DFT results

triclinic Sc<sub>3</sub>Se (P1, No. 1)
functional: HSE12
density of states within about 0.4 eV of the Fermi level: 0.731 states/eV per atom

Na2TcI6 (R-3)
functional: optB88-vdW
density of states within about 0.4 eV of the Fermi level: 0.840 states/eV per atom